{"compound": "Mo((CH3)3CN)2(N(CH3)2)(NH3) adsorbed on Mo/N-terminated β-Mo2N(001)", "method": "RPBE//rev-vdW-DF2", "remark": "the same calculation in rev-vdW-DF2 missed its lab check; the program warned about an electronic state; some starts fell apart, so it may be short-lived", "ΔE_form (ref. Mo(s), CH4(g), NH3(g), H2(g)) [eV]": 9.47}
{"compound": "AlHCl on the (111) surface of rhodium", "method": "r2SCAN+rVV10//rev-vdW-DF2", "remark": "the same calculation in rev-vdW-DF2 missed its lab check; a bond is so stretched that an adsorbate may be little more than its pieces; some starts fell apart, so it may be short-lived; the slab's lower magnetic state isn't used", "formation energy from bulk Al and gaseous HCl [eV]": -3.68}
{"compound": "Mo* on Mo(321) in the presence of 16.2 preadsorbed Si* per nm²", "system": "lateral cell area: 1.11 nm²", "method": "optB88-vdW//rev-vdW-DF2", "remark": "the same calculation in rev-vdW-DF2 missed its lab check on clean surfaces; the surface itself rearranges; the layer rearranges into a higher form than its reference, and a lower one may exist", "ΔE_form vs. Mo(s) [eV]": 0.20, "E_ads − E_ads(clean surface), positive if weaker [eV]": -0.30}
{"compound": "interstitial molecular O2 in amorphous gallium zinc oxide (Ga:Zn = 2:1)", "system": "at a site next to a void, relaxing in charge state 0 to triplet O2 with one O–Zn bond of 2.44 Å and the other O not bonded to any metal, Fermi level at the CBM, relative to O2 gas", "method": "DFT (r2SCAN)", "remark": "a learned potential made the glass; not checked against measurements, and a related check on crystals missed; without dispersion; one site in one model", "E^f (q = 0) [eV]": 0.29, "E^f (q = -1) [eV]": -0.32, "E^f (q = -2) [eV]": -0.81}
{"compound": "cyclo[C(CHCH3)CHCHCHCHCH] adsorbed on Ru(0001) precovered with 2.0 CN per nm²", "system": "lateral cell area: 1.02 nm²", "method": "r2SCAN+rVV10//rev-vdW-DF2", "remark": "the same calculation in rev-vdW-DF2 missed its lab check on clean surfaces", "E_form using CH4 gas and H2 gas as references [eV]": 5.36, "E_ads − E_ads(clean surface), positive if weaker [eV]": -0.18}
{"compound": "NH2/Ir(111) with 1.9 EtCp nm⁻² preadsorbed", "system": "lateral cell area: 1.61 nm²", "method": "r2SCAN+rVV10//rev-vdW-DF2", "remark": "the same calculation in rev-vdW-DF2 missed its lab check on clean surfaces", "E_form using NH3 gas and H2 gas as references [eV]": -0.30}
{"compound": "a Si vacancy near the interface of Si3N4 on Si(001)", "system": "9.3 Å into the Si from interface 2, at a site bonded to 4 Si, Fermi level at the VBM of Si, against Si", "method": "DFT (r2SCAN)", "remark": "one site in one model; a nearby site is lower; a lower state of another sort isn't counted; not checked against measurements", "defect formation energy E_f for q = +2 [eV]": 4.09, "defect formation energy E_f for q = +1 [eV]": 3.94, "defect formation energy E_f for q = 0 [eV]": 3.95}
{"compound": "F_O in low-density a-InGaZnO4 (4.75 g/cm³)", "system": "fourfold oxygen site, bonds before substitution 1.95, 2.00 and 2.05 Å to Zn and 2.06 Å to In, ε_F at the CBM, ½F2 and ½O2 as references", "method": "hybrid DFT (HSE06)", "remark": "a learned potential made the glass; not checked against measurements; one site in one model", "E^f (q = +1) [eV]": -1.08, "E^f (q = -1) [eV]": 0.69}
{"compound": "interstitial F in amorphous Ga-Zn-O with an Ga/Zn atomic ratio of 1/1", "system": "site occupied as fluoride at defect charge -1, Zn cations 1.97, 2.08 and 2.25 Å from F, electron chemical potential at the CBM, ½F2 reference state", "method": "DFT (r2SCAN)", "remark": "a learned potential made the glass; not checked against measurements; one site in one model", "E^f (q = -1) [eV]": -3.16}
{"compound": "interstitial F in amorphous In-Ga-O with an In/Ga atomic ratio of 1/5", "system": "fluoride site at q = -1, bond lengths F–Ga 1.95 Å and F–In 2.28 Å, E_F at the CBM, referenced to ½F2", "method": "hybrid DFT (HSE06)", "remark": "a learned potential made the glass; not checked against measurements; one site in one model", "E^f (q = -1) [eV]": -3.59}
{"compound": "cyclo[CH(Si)CHCHCHCH] adsorbed on Ni/Si-terminated NiSi(010) (axes b < a < c)", "method": "rev-vdW-DF2", "remark": "this method missed its lab check", "formation energy (gas-phase references: SiH4, CH4, H2) [eV]": 4.39}
{"compound": "one added water molecule (whole or as two hydroxyls) in amorphous In-Ga oxide (In:Ga = 1:1)", "system": "mean over sites beside voids, Fermi level at the conduction band minimum, against water vapour", "method": "DFT (r2SCAN)", "remark": "a learned potential made the glass; not checked against measurements, and a related check on crystals missed; without dispersion", "formation energy (charge 0, as two hydroxyls) [eV]": -1.04, "formation energy (charge 0, as a whole molecule) [eV]": -0.67}
{"compound": "Mo(N(CH3)2)2 adsorbed on Si-terminated tetragonal MoSi2(112)", "method": "rev-vdW-DF2", "remark": "this method missed its lab check", "ΔE_form (ref. Mo(s), CH4(g), NH3(g), H2(g)) [eV]": 1.38}